Computed values

SrAg10Al2 (space group Fmmm) / r2SCAN / elastic modulus c<sub>44</sub> 43.4 GPa / elastic modulus c<sub>55</sub> 23.5 GPa / elastic modulus c<sub>66</sub> 15.7 GPa
monoclinic Ba<sub>2</sub>MnO<sub>3</sub> (space group C2/c, #15) / r²SCAN+U / elastic modulus c<sub>46</sub> -2.1 GPa